indium zinc oxide (amorphous, 2 In per 1 Zn), O atom (bonded to 3 In and 1 Zn; 3.06 Å from the defect) at interstitial H (charge -1; as H on metal; nearest metals In at 1.8 Å, In at 1.9 Å, Zn at 2.9 Å, In at 3.0 Å and In at 3.2 Å) by r²SCAN (remark: such values missed their lab check; a learned potential made the glass; usually not the lowest form at this charge; the sign means little, as η is near 1) => C_Q (e²qQ/h) of ¹⁷O -1.44 MHz, asymmetry parameter of the nuclear quadrupole interaction 0.98
monoclinic hafnium(IV) oxide (P2$_1$/c), niobium–silicon defect pair (Nb$_{\mathrm{Hf}}$–Si$_{\mathrm{Hf}}$), charge -2, spin 1/2, about C1 symmetry, nucleus: O with 3 Hf at 2.07 to 2.13 Å, 3.94 Å from the atom with the most spin by DD-PBE0 on HSE06 geometries (remark: may be spin-contaminated) => ¹⁷O isotropic hyperfine coupling constant 41.5 MHz, ¹⁷O anisotropic HFCC A$_{aniso}$ (A∥ = A$_{iso}$ + 2A_aniso) 4.45 MHz, C$_Q$(¹⁷O) 0.95 MHz, spin-up minus spin-down electron count in the atom's Voronoi cell -0.048 electrons
dissociation of adsorbed cyclo[C(CH$_2$CH$_3$)(SiI$_2$)CHCHCHCH] into cyclo[C(CH$_2$CH$_3$)(SiI)CHCHCHCH]* and I* on Co/Si-terminated CoSi$_2$(110) by RPBE//rev-vdW-DF2 (remark: not checked against measurements) => reaction energy E$_{rxn}$, non-interacting separate adsorbates -0.42 eV
indium gallium oxide (amorphous, 1 In per 1 Ga), O atom (bonded to 1 In and 2 Ga; 2.89 Å from the defect) at an O vacancy (charge +2; the missing O was bonded to 1 In and 2 Ga; nearest metals Ga at 1.9 Å, Ga at 2.1 Å, In at 2.4 Å, In at 3.4 Å and In at 3.6 Å) by r²SCAN (remark: such values missed their lab check; a learned potential made the glass) => C_Q (e²qQ/h) of ¹⁷O 5.12 MHz, asymmetry parameter of the nuclear quadrupole interaction 0.22
the Σ5 (670)/(9-20)[001] asymmetric tilt grain boundary in fcc Rh by r²SCAN (remark: this method missed its lab check) => grain boundary energy (γ$_{gb}$) 1.593 J m⁻², area-normalised excess volume 0.38 Å
amorphous SiO2 with 1.4 free OH per nm², etch step (*O)3Si(OH) + HF(g) + NH3(g) → (*O)2SiF(OH) + *OH + NH3(g) (HF breaking the Si-O back bond, with NH3 as the proton's relay), at the Si that starts bonded to O at 1.62, O at 1.63, O at 1.65 and O at 1.66 Å, whose 1.66 Å bond breaks, 1.45 nm² cell by r2SCAN+rVV10 (remark: one patch of a glass that a learned potential made; one site of one small amorphous model; the saddle covers only a later part of the step; the saddle may be that of another motion; the surface is metastable, as it has a lower form; charges from the smooth valence density) => Bader charge Q$_B$ (reacting Si, TS) 3.25 e, Bader charge Q$_B$ (reacting O, TS) -1.60 e, Bader charge Q$_B$ (reacting F, TS) -0.87 e, Bader charge Q$_B$ (reacting N, TS) -1.33 e
bilayer of GaSe-type GaInS2 (S-In-Ga-S from the bottom) on GaSe-type GaInS2 (S-Ga-In-S from the bottom) midway between AbbA BaaB and AbbA CbbC stacking, site order: bottom to top, uppercase = anion by rev-vdW-DF2 (remark: not checked against measurements) => E$_{rel}$ vs. AbbA BaaB stacking 14.94 meV per unit cell, interlayer gap Δz between the interfacial atomic planes 3.116 Å
breaking of the silicon-silicon bond in Si(SiH$_3$)(OH)$_2$-SiH$_3$ (a molecular model of silicon) by HF under aqueous conditions, no explicit water beyond the model, etchant concentration 1 mol·L⁻¹, direct mechanism, no adduct formed by LC-ωPBE-D3(BJ)/SMD//B3LYP-D4 (remark: this method missed its lab check) => G$_{rel}$ of the reactant complex (RC) at 25 °C, with the infinitely separated reactants set to zero 4.2 kJ mol⁻¹, ΔG$_{TS}$ (relative to separated reactants, Si-F formation, Si-Si cleavage, H transfer, T = 25 °C) 157.1 kJ mol⁻¹, relative free energy of the product complex (PC) at 25 °C, with the sum of the isolated reactants set to zero -123.8 kJ mol⁻¹
Be_Ti in a-Ti$_{42}$Si$_8$N$_{50}$, average over sites by r²SCAN (remark: not checked against measurements; a learned potential made the glass; only 1 site gave a value; sites were chosen for an easy hop of the host's atom) => ΔQ relative to Ti self-diffusion (ΔE$_m$ − E$_b$, vacancy mechanism, E$_b$ > 0 for attraction) -1.04 eV
RuF5 adsorbed on Ru/Si-terminated CsCl-type RuSi(110) precovered with 7.2 CH3 per nm², 0.97 nm² of surface per periodic cell by r2SCAN+rVV10//rev-vdW-DF2 (remark: the same calculation in rev-vdW-DF2 missed its lab check on clean surfaces; the surface itself rearranges; the layer rearranges into a higher form than its reference, and a lower one may exist) => adsorption energy (negative values indicate binding) -3.44 eV
otherwise pristine AlN(10$\bar{1}$0) surface, reaction In(CH3)2* → InCH3* + CH3* (decomposition of an adsorbed fragment; the group's CH3 moves to a surface Al atom that is three or more bonds from its site, and its In atom bonds to a surface N atom that is two bonds from its site) at two bonded surface atoms (Al-H and N-In(CH3)2), calculated in a cell of 1.23 square nanometers by transition-state theory on rev-vdW-DF2//r2SCAN+rVV10 (remark: r2SCAN+rVV10 missed its lab check on barriers; the saddle may be that of another motion) => decadic logarithm of the unimolecular rate constant in s⁻¹ for barrier crossing at 1600 °C 12.7
Ru(0001), with a full layer of H in fcc hollows, C atom (in a molecule with no bond to the surface; bonded to 2 H, C and Al; one of 3 alike) of intact adsorbed AlEt3, coverage 0.99 per nm² by r2SCAN on r2SCAN+rVV10 geometries => Bader atomic charge q(C) in the electronic ground state -0.64 e, QTAIM charge of C in the presence of the core hole, including the hole's charge -1.31 e, adsorbate Bader electron gain in the core-hole state (overstates charge transfer) 0.23